formula & case & functional & remark & free-surface segregation energy from a substitutional site in bulk RuAl (negative if bound) (solute on the RuAl fracture surface) [eV] \\
\hline
Si on the Al site at the coincidence interface between RuAl(110) and O-terminated α-quartz SiO$_2$(0001) & one solute atom per 1.26 nm², matched at 10:6 surface cells, rotated by 0°, SiO2 strained by 1.1% and -1% & DFT-r2SCAN & not checked against measurements; an idealized interface, with no sites tried inside the SiO2; the partner has distorted; may not be fully relaxed; the host has moments that may be an artifact; the interface was relaxed in a higher electronic state; the conductor would break within itself first; the fracture surfaces are metastable; the bare oxygen-rich face may have a lower form & 0.04 \\